Crystal  Symmetry  Functional  Result
LiTlPbO4  Imma  DFT (r2SCAN)  electrons per atom (filled shells, Pb 6p) 0.9; band centre from the valence band top (filled shells, Pb 6p) -3.08 eV; electrons per atom (filled shells, O 2p) 4.9; band centre from the valence band top (filled shells, O 2p) -1.85 eV
MgAlC  R3̄m, No. 166  r2SCAN+rVV10  nearest neighbours (Al–C) 1.99 Å; nearest neighbours (Mg–C) 2.50 Å
C₁₁H₂₄N₂O₄  P1, No. 1  r2SCAN+rVV10  electron effective mass 8.70 electron masses
CsPt(PO₄)₂  R3̄, No. 148  DFT (r2SCAN)  site moments (Pt) 0.23 μB
Ca₂Ag₄Al₅  Immm, No. 71  DFT (r2SCAN)  states at the Fermi level per eV per atom of its element (Ca 3d) 0.40; states at the Fermi level per eV per atom of its element (Ag 4d) 0.048; states at the Fermi level per eV per atom of its element (Al 3p) 0.35
Ta2Rh3  Fdd2  DFT (r2SCAN)  unscreened plasma energy of free electrons 2.40 eV; least unscreened plasma energy over polarisations 2.00 eV; lowest plasmon 19.26 eV; sunlight absorbed by an opaque piece 40 %; daylight through a 10 nm film 15 %; width of hyperbolic range 0.00 eV
Hf₅Ru₆Zn  Immm, No. 71  DFT (r2SCAN)  absorption of a small sphere in water (400 to 700 nm) 9.6 μm²/μm³; absorption of a small sphere in water (700 to 1350 nm) 5.8 μm²/μm³
PbCu₂TeO₆  P1, No. 1  DFT (r2SCAN)  distance to the next valence band of its spin 0.04 eV